Computed values

## bare Si0.5Ge0.5(100), with buckled dimers (p(2×2)) versus amorphous SiO2 with 4.1 OH per nm², initial uptake of SiH3Cl with no inhibitor, precursor at 10 Pa
transition-state theory on HSE06-D3(BJ)//r2SCAN+rVV10 (no better than guessing on published processes) results
remark: r2SCAN+rVV10 missed its lab check on sticking probabilities; first steps on ideal surfaces, not a film's selectivity; one patch of a glass that a learned potential made; the limits are for a further step that takes 1 s or no time; the slab has a lower form; this approach missed its lab check on selectivity; uptake on bare SiGe may be too low
low end of the range for log10 of the rate of uptake on bare SiGe normalised to that on SiO2 at 400 °C: 6.2
low end of the range for log10 of the rate of uptake on bare SiGe normalised to that on SiO2 at 500 °C: 4.1
low end of the range for log10 of the rate of uptake on bare SiGe normalised to that on SiO2 at 600 °C: 2.3
log10 uptake rate ratio (bare SiGe over SiO2, 400 °C, upper bound): 8.1
log10 uptake rate ratio (bare SiGe over SiO2, 500 °C, upper bound): 7.5
log10 uptake rate ratio (bare SiGe over SiO2, 600 °C, upper bound): 7.0